First-principles data

Calculations on an O atom (bonded to 1 In, 1 Ga and 1 Zn; 3.11 Å from the defect) at an O vacancy (charge +2; the missing O was bonded to 2 In and 1 Ga; nearest metals Ga at 2.1 Å, In at 2.4 Å, In at 2.8 Å, Ga at 3.5 Å and In at 3.8 Å) in a-InGaZnO₄ cooled at a rate of 270 × 10¹² K/s with DFT (r2SCAN) (remark: not checked against measurements; a learned potential made the glass; includes a lasting rearrangement of the glass; without the cell's charged background, about 0.2 eV higher per unit of positive charge; with the core hole its sign may differ) yield an O 1s BE shift (initial state only) vs. mean O BE of the defect-free film of -0.14 eV and a ΔEB(O 1s, initial state) with respect to the same site in the defect-free cell of 0.01 eV.